We ran r²SCAN+rVV10 on CaLa2PtO6 (P21/c) and found that its shear modulus is 59 GPa and its Young's modulus is 157 GPa.

We ran DFT (r2SCAN) on Hf3ZrO (C2/m, #12) and found that its density is 11.54 g/cm³, its energy above competing phases is 23 meV/atom, its cohesive energy is 6.70 eV/atom and its states at Fermi level is 0.48 per eV per atom.

We ran DFT (r2SCAN) on a (11-20) slab of Nd2Co13Ru4 (R3m, #160) and found that its surface energy is 2.1 J/m².

When ScAg2Al (Fm-3m, #225) is calculated with DFT (r2SCAN), the magnetic moment is 0.0 μB per atom.

When Sc7V9O24 (P1, #1) is calculated with r²SCAN+U+rVV10, the bulk modulus is 200 GPa.

We ran DFT (r2SCAN) on a (0001) slab of AlSiTe (R-3m, #166) and found that its ionization energy is 5.1 eV.

We ran DFT (r2SCAN) on CaZrNi2As2 (P63/mmc, #194) and found that its formation energy is -1.0 eV per atom.

We ran DFT (r2SCAN) on the (01-11) surface of Ni2In3 (P-3m1) (no spin) and found that its surface energy is 1.1 J/m².

We ran DFT (r2SCAN) on Y2Ti3O8Cl2 (Pbcn) and found that its calculated band gap is 3.4 eV.

When Sr2LaBiO6 (P21/c, #14) is calculated with DFT (r2SCAN), the electronic permittivity by r2SCAN is 4.23.

We ran a hydrogen-like model (on r²SCAN+rVV10's band mass) on sodium incorporated on the cadmium sublattice in CdZn2Se3 (Cc, #9) (remark: a hydrogen-like estimate) and found that its defect's acceptor level, above the valence-band top is 0.08 eV and its defect's deepest level, from the nearer band edge is 0.08 eV.

When a (10-1) slab of Ca7MgZn8O16 (Cm, #8) is calculated with DFT (r2SCAN), the surface energy is 1.1 J/m².